Simulation summary

With r²SCAN, we obtain for Se dopant on the Si lattice site at the Shockley partial with 30° between its line and Burgers vector in cubic Si (Fd-3m) (Burgers vector 1/6⟨112⟩, line along ⟨110⟩, glide plane (111), core structure: glide set, with its core atoms paired along the line, one defect per 15.4 Å of line) a distance between Se and its closest neighboring atom at the core, charge 0 of 2.34 Å, a q_Löwdin(Se) at the dislocation core, defect charge q = 0 of -0.11 e, a distance of the lowest-energy site from the dislocation core centre, charge state 0 of 1.4 Å and an excess Voronoi cell volume in the defect-free core at its preferred segregation site (charge state 0) of 8.2 %.